First-principles data

Compound; Case; Method; Remark; Result
a-Ga-Zn-O (cation ratio Ga:Zn = 5:1); O atom (of those within 4 Å) whose 1s level changes most at an O vacancy (charge +2); HSE06 ΔSCF on r2SCAN geometries; "not checked against measurements; a learned potential made the glass; without the cell's charged background, about 0.2 eV higher per unit of positive charge; some sites include a lasting rearrangement of the glass"; "avg. ΔBE(O 1s) (35 sites, vs. mean O BE of the defect-free film) 0.52 eV; O 1s BE shift vs. the defect-free film's O mean (lowest of 35 sites) -0.60 eV; maximum ΔEB(O 1s) over 35 sites, referenced to the mean for O in the defect-free film 1.72 eV; O 1s core-level shift (CLS) from the mean O 1s binding energy of the defect-free film, averaged over the 6 sites with 2 Ga and 1 Zn nearest neighbours 0.07 eV; average O 1s chemical shift for oxygen bonded to 3 Ga (20 sites, relative to the mean oxygen binding energy in the defect-free film) 0.76 eV; O 1s core-level shift (CLS) from the mean O 1s binding energy of the defect-free film, averaged over the 5 sites with 3 Ga and 1 Zn nearest neighbours 0.34 eV"
diamond (carbon); Ca substitutional, charge q = 0, n_def = 1×10²⁰ cm⁻³; PBEsol (partly with r2SCAN force constants) + T-matrix and Boltzmann transport; "the same calculation in r2SCAN missed its lab check; rough, as its electronic state depends on the k-points; the force constants are rough; sensitive to a small gap between the defect's levels"; "average inverse relaxation time for phonon-defect scattering at 4 THz 4.4 ns⁻¹; average inverse relaxation time for phonon-defect scattering at 6 THz 25 ns⁻¹; average inverse relaxation time for phonon-defect scattering at 8 THz 290 ns⁻¹; average inverse relaxation time for phonon-defect scattering at 12 THz 130 ns⁻¹; average inverse relaxation time for phonon-defect scattering at 16 THz 160 ns⁻¹; average inverse relaxation time for phonon-defect scattering at 24 THz 140 ns⁻¹"
a-Ga-Zn-O (cation ratio Ga:Zn = 1:1); "O atom (bonded to 1 Ga and 2 Zn; 3.87 Å from the defect) at an O vacancy holding two H (charge +2; as one H on metal and a hydroxyl; the missing O was bonded to 2 Ga and 1 Zn; nearest metals Ga at 1.7 Å, Ga at 1.9 Å, Zn at 2.3 Å, Zn at 2.7 Å and Ga at 3.4 Å)"; HSE06 on r2SCAN geometries; "such values missed their lab check; a learned potential made the glass"; ¹⁷O quadrupolar coupling constant C_Q 5.38 MHz
alpha-arsenic(III) selenide; interstitial Co atom, at Δμ(Co) = 0 eV vs. the element; r2SCAN+rVV10 with HSE06 band edges; "a lower state may be missing; not checked against measurements"; midgap formation energy 0.46 eV